{"formula": "Ga3RhLa", "sg": "I4mm", "xc": "r2SCAN meta-GGA", "wavenumber of the lowest-lying optical phonon at the Brillouin zone centre (negative if imaginary) [cm^-1]": 69.07}
{"formula": "GaZnTi2", "sg": "I4/mmm", "xc": "r2SCAN meta-GGA", "density of states N(E) averaged over approximately EF ± 0.2 eV [states/eV per atom]": 0.819, "Fermi-surface average of vF [10⁵ m/s]": 3.153, "isotropically averaged Drude plasma energy [eV]": 3.823, "unscreened plasma energy in the basal plane [eV]": 4.215, "free-carrier plasma energy in the c direction [eV]": 2.884, "bulk resistivity × MFP, directional mean [10⁻¹⁶ Ω m²]": 11.58}
{"formula": "chromium(III) nitride (CrN)", "sg": "P6_3mc", "case": "on the lattice of MoN", "xc": "r2SCAN meta-GGA", "remark": "doubtful", "largest on-site spin moment [μ_B]": 2.692, "lab value": "unstrained CrN (NaCl type): ordered moment 2.4 μB (for Cr, low temperature, neutron diffraction)"}
{"formula": "Pd3Cu", "sg": "P63/mmc", "xc": "EAM (force field)", "remark": "without LO-TO splitting", "highest Γ-point phonon frequency [cm^-1]": 220}
{"formula": "AsP3O4F4", "sg": "P1", "xc": "r²SCAN+D3(BJ)-ATM", "volume per atom [A^3/atom]": 16}
{"formula": "barium zinc oxide (BaZnO2)", "sg": "Cmcm", "xc": "GGA-PBEsol", "remark": "without LO-TO splitting", "highest Γ-point phonon frequency [cm^-1]": 632}
{"formula": "GaIr2TiLa", "sg": "I-4m2", "xc": "PET-MAD-S 1.6 (machine-learned potential)", "formation enthalpy [eV atom⁻¹]": -0.9}
{"formula": "zinc-blende GaSb", "sg": "F-43m", "xc": "r2SCAN meta-GGA", "volume per atom [A^3/atom]": 29}
{"formula": "NaHClBr", "sg": "Cm", "case": "+0.75% biaxial strain in the (100) plane", "xc": "r2SCAN meta-GGA", "volume per atom [A^3/atom]": 26}
{"formula": "CdInScSe3", "sg": "Cmcm", "xc": "HSE06 hybrid DFT", "remark": "doubtful: this method may have relaxed the cell to another structure than the given one", "average electron effective mass [m0]": 0.71}
{"formula": "Al2BiLaO6", "sg": "R3", "case": "+1% biaxial strain in the (0001) plane", "xc": "CAM-B3LYP+SOC", "calculated min. direct gap [eV]": 6.929}
{"formula": "SrNiTeO6", "sg": "P312", "case": "+2.4% biaxial strain in the (0001) plane", "xc": "r2SCAN meta-GGA", "calculated min. direct gap [eV]": 1.580}
{"formula": "TiSc", "sg": "P-6m2", "case": "1 + 1 superlattice", "xc": "GGA-PBEsol", "mass per unit volume [g/cm^3]": 3.910, "average nearest-neighbor distance [Å]": 2.985, "lattice parameter a [Å]": 3.081, "lattice constant c [Å]": 4.795, "mean Ti–neighbor distance (12 nearest neighbors) [Å]": 3.033, "mean Sc–neighbor distance (12 nearest neighbors) [Å]": 3.033}
{"formula": "Al2NP", "sg": "Pmn2_1", "case": "at 6 GPa", "xc": "DFT-LDA", "remark": "doubtful: the gap is so narrow that the bands may be crossed or inverted", "calculated Eg [eV]": 0.1}
{"formula": "TaFeRh2", "sg": "P4/mmm", "case": "on the lattice of TaRuRh2", "xc": "HISS", "density of states N(E) averaged over approximately EF ± 0.2 eV [states/eV per atom]": 0.235, "spin polarization near EF [%]": -57.67, "largest on-site spin moment [μ_B]": 3.235}
{"formula": "Ca2BeSbBi", "sg": "Cmc2_1", "xc": "GGA-PBEsol", "volume per atom [A^3/atom]": 26}
{"formula": "Ag2SrGeS3Se", "sg": "P1", "xc": "MS0", "orientationally averaged effective hole mass (harmonic average) [m0]": 0.401}
{"formula": "niobium oxydiiodide (NbOI2)", "sg": "C2/m", "xc": "r²SCAN+rVV10", "remark": "doubtful", "orientationally averaged effective hole mass (harmonic average) [m0]": 1.411}
{"formula": "Ag3AuNi2", "sg": "P4/mmm", "xc": "r2SCAN meta-GGA", "volume per atom [A^3/atom]": 15}
{"formula": "ordered WSe1.25Te0.75", "sg": "P3m1", "xc": "optB88-vdW", "volume per atom [A^3/atom]": 23}
{"formula": "PtSiS", "sg": "Pca21", "case": "at 10 GPa", "xc": "r2SCAN meta-GGA", "static dielectric constant κ": 17}
{"formula": "Pb2TiZr3O4", "sg": "Amm2", "xc": "r2SCAN meta-GGA", "density of states N(E) averaged over approximately EF ± 0.4 eV [states/eV per atom]": 0.384, "spin polarization near EF [%]": 29.56, "maximum phonon frequency at Γ (simulation cell) [cm^-1]": 607.4, "largest on-site spin moment [μ_B]": 1.099, "mixing energy relative to Zr2PbO2 and Ti2PbO2 in the I4/mmm structure [meV/atom]": -7.181}
{"formula": "LuLiC2O6", "sg": "R-3", "case": "+2.4% uniaxial strain along [0001], other dimensions held", "xc": "GGA-PBEsol", "strain energy per atom [meV/atom]": 1.541, "stress along the uniaxial loading direction (positive for tension) [GPa]": 1.929}
{"formula": "SrPbCu2Sb2", "sg": "P-3m1", "xc": "r2SCAN meta-GGA", "volume per atom [A^3/atom]": 25}